DFT results

1. amorphous WO3 with 4.1 OH per nm² (a model of tungsten's native oxide), full inhibitor layer of butylphosphonic acid (bound by BuPO3H2 + OH* → PC4H10O3* + H2O), 1.46 nm² cell, 1.4 molecules per nm²: ωB97M-V//r²SCAN+rVV10 (remark: r2SCAN+rVV10 missed its lab check on layers' densities and losses; one more molecule would fit; one patch of a glass that a learned potential made) average reaction energy per molecule -1.16 eV, ΔE for re-adding the most weakly bound molecule to the layer -1.11 eV
2. amorphous HfO2 with 6.7 OH per nm², full inhibitor layer of trichloro(propyl)silane (bound by Si(nPr)Cl3 + H* → SiC3H7Cl2* + HCl), 1.19 nm² cell, 2.5 molecules per nm²: optB88-vdW//r²SCAN+rVV10 (remark: r2SCAN+rVV10 missed its lab check on layers' densities and losses; one patch of a glass that a learned potential made) average reaction energy per molecule -0.90 eV, ΔE for re-adding the most weakly bound molecule to the layer -0.74 eV
3. clean (110) surface of tungsten, full inhibitor layer of isopropanol (bound by iPrOH → C3H7O* + ½ H2), 1.48 nm² slab cell, inhibitor loading 4.0 molecules/nm²: RPBE//r²SCAN+rVV10 (remark: r2SCAN+rVV10 missed its lab check on layers' densities and losses) average reaction energy per molecule -0.33 eV, ΔE for re-adding the most weakly bound molecule to the layer 0.52 eV
4. hydroxylated m-ZrO$_{2}$(-111) with 4.5 × 10¹⁴ bridging OH/cm², full inhibitor layer of acetylacetone (enol) (bound by Hacac + OH* → C5H7O2* + H2O), 1.33 nm² slab cell, inhibitor loading 3.0 molecules/nm²: rev-vdW-DF2//r²SCAN+rVV10 (remark: r2SCAN+rVV10 missed its lab check on layers' densities and losses) average reaction energy per molecule -0.68 eV, ΔE for re-adding the most weakly bound molecule to the layer -0.41 eV
5. amorphous SiO$_{2}$ with 4.1 OH/nm², full inhibitor layer of pinacolborane (bound by HBpin + H* → BC6H12O2* + H2), 1.45 nm² slab cell, inhibitor loading 2.8 molecules/nm²: HSE06-D3(BJ)//r²SCAN+rVV10 (remark: r2SCAN+rVV10 missed its lab check on layers' densities and losses; one patch of a glass that a learned potential made; sensitive to the site; the slab has a lower form; this layer may not form) average reaction energy per molecule -1.28 eV, ΔE for re-adding the most weakly bound molecule to the layer -0.90 eV
6. amorphous InGaZnO4 with 6.9 OH per nm², full inhibitor layer of (dimethylamino)trimethylsilane (bound by SiMe3(NMe2) + H* → SiC3H9* + C2H7N), 1.16 nm² cell, 3.4 molecules per nm²: HSE06-D3(BJ)//r²SCAN+rVV10 (remark: r2SCAN+rVV10 missed its lab check on layers' densities and losses; one patch of a glass that a learned potential made; the slab has a lower form) average reaction energy per molecule -0.97 eV, ΔE for re-adding the most weakly bound molecule to the layer -0.66 eV
7. clean (111) surface of copper, full inhibitor layer of 1-hexene (bound by BuCHCH2 → C6H11* + ½ H2), 1.48 nm² slab cell, inhibitor loading 2.7 molecules/nm²: optB88-vdW//r²SCAN+rVV10 (remark: r2SCAN+rVV10 missed its lab check on layers' densities and losses; the full layer is unfavourable at 200 °C and 100 Pa) average reaction energy per molecule -0.06 eV, ΔE for re-adding the most weakly bound molecule to the layer -0.08 eV
8. clean (0001) surface of ruthenium, full inhibitor layer of (diethylamino)trimethylsilane (bound by SiMe3(NEt2) → SiC7H18N* + ½ H2), 1.57 nm² slab cell, inhibitor loading 1.9 molecules/nm²: rev-vdW-DF2//r²SCAN+rVV10 (remark: r2SCAN+rVV10 missed its lab check on layers' densities and losses) average reaction energy per molecule -0.97 eV, ΔE for re-adding the most weakly bound molecule to the layer -0.88 eV
9. TiN(111) capped by 1 ML O in the next-layer N positions, with one in three O bearing H, full inhibitor layer of bis(dimethylamino)dimethylsilane (bound by SiMe2(NMe2)2 + H* → SiC4H12N* + C2H7N), 1.62 nm² slab cell, inhibitor loading 1.8 molecules/nm²: RPBE//r²SCAN+rVV10 (remark: r2SCAN+rVV10 missed its lab check on layers' densities and losses; sensitive to the site; some protons have moved; this layer may not form) average reaction energy per molecule -0.02 eV, ΔE for re-adding the most weakly bound molecule to the layer 0.84 eV
10. La$_{2}$O$_{3}$(0001) (hexagonal, hydroxylated, 10.0 OH/nm²), full inhibitor layer of (dimethylamino)trimethylsilane (bound by SiMe3(NMe2) + H* → SiC3H9* + C2H7N), 1.20 nm² slab cell, inhibitor loading 2.5 molecules/nm²: r²SCAN+rVV10 (remark: this method missed its lab check on layers' densities and losses; the slab has a lower form; this layer may not form) average reaction energy per molecule -1.18 eV, ΔE for re-adding the most weakly bound molecule to the layer -1.23 eV
11. bare Mo(110), full inhibitor layer of acetylacetone (enol) (bound by Hacac → C5H7O2* + ½ H2), 1.54 nm² cell, 3.3 molecules per nm²: r²SCAN+rVV10 (remark: this method missed its lab check on layers' densities and losses; this form may be reached only by further steps) average reaction energy per molecule -2.79 eV, ΔE for re-adding the most weakly bound molecule to the layer -1.55 eV
12. amorphous Al$_{2}$O$_{3}$ with 7.2 OH/nm², full inhibitor layer of 1-octanethiol (bound by OctSH + OH* → C8H17S* + H2O), 1.11 nm² slab cell, inhibitor loading 4.5 molecules/nm²: ωB97M-V//r²SCAN+rVV10 (remark: r2SCAN+rVV10 missed its lab check on layers' densities and losses; one patch of a glass that a learned potential made; the full layer is unfavourable at 200 °C and 100 Pa; the slab has a lower form) average reaction energy per molecule -0.20 eV, ΔE for re-adding the most weakly bound molecule to the layer 0.13 eV
13. dimerized (100) face of Si$_{0.5}$Ge$_{0.5}$ (2×1 reconstruction, every dimer atom singly H-terminated), full inhibitor layer of aniline (bound by aniline → C6H6N* + H*, opening a bond of the surface), 1.22 nm² slab cell, inhibitor loading 3.3 molecules/nm²: r²SCAN+rVV10 (remark: this method missed its lab check on layers' densities and losses; this layer may not form) average reaction energy per molecule -0.52 eV, ΔE for re-adding the most weakly bound molecule to the layer -0.41 eV
14. amorphous Si$_{3}$N$_{4}$ with 4.3×10¹⁴ cm⁻² NH$_{2}$ and 4.3×10¹⁴ cm⁻² NH, full inhibitor layer of 1-octanethiol (bound by OctSH + NH2* → C8H17S* + NH3), 1.16 nm² slab cell, inhibitor loading 3.4 molecules/nm²: r²SCAN+rVV10 (remark: this method missed its lab check on layers' densities and losses; one patch of a glass that a learned potential made; the slab has a lower form; this layer may not form) average reaction energy per molecule -0.49 eV, ΔE for re-adding the most weakly bound molecule to the layer -0.50 eV
15. clean (111) surface of platinum, full inhibitor layer of butanethiol (bound by BuSH → C4H9S* + ½ H2), 1.67 nm² slab cell, inhibitor loading 5.4 molecules/nm²: RPBE//r²SCAN+rVV10 (remark: r2SCAN+rVV10 missed its lab check on layers' densities and losses) average reaction energy per molecule -0.06 eV, ΔE for re-adding the most weakly bound molecule to the layer 0.63 eV
16. amorphous Si$_{2}$N$_{2}$O slab bearing NH$_{2}$ (1.7 nm⁻²), OH (3.4 nm⁻²) and NH (3.4 nm⁻²), full inhibitor layer of (dimethylamino)trimethylsilane (bound by SiMe3(NMe2) + H* → SiC3H9* + C2H7N), 1.18 nm² slab cell, inhibitor loading 2.5 molecules/nm²: HSE06-D3(BJ)//r²SCAN+rVV10 (remark: r2SCAN+rVV10 missed its lab check on layers' densities and losses; one patch of a glass that a learned potential made; the slab has a lower form) average reaction energy per molecule -0.85 eV, ΔE for re-adding the most weakly bound molecule to the layer -0.64 eV